Computed values

tetragonal Pt₈Ni in I4/mmm, (100) facet, 8.2 Å thick layer; HSE06; density of electronic states g(E) within roughly 0.2 eV on either side of the Fermi level: 0.558 states/eV per atom; spin polarization near EF: -32.68 %; largest local spin magnetic moment μ_spin: 1.482 μ_B
hexagonal SrAu₂Ga in P6₃/mmc; r²SCAN; density of electronic states g(E) within roughly 0.4 eV on either side of the Fermi level: 0.442 states/eV per atom